Computed values

With r2SCAN on HSE06 geometries, we obtain for the N–Sc complex (N(O)–Sc(Zr)) in monoclinic ZrO2 (P21/c, #14) (charge +1, spin 1/2, on the O site with 3 Zr at a mean 2.09 Å, about C1 symmetry, nucleus: Zr with 7 O at 2.04 to 2.29 Å, 3.11 Å from the atom with the most spin) (remark: the isotropic part is numerically unsure by about 3 MHz; the isotropic part lacks core polarization; in a test radical the isotropic part was over 25% off the all-electron value) an isotropic ⁹¹Zr hyperfine coupling a of -17.9 MHz.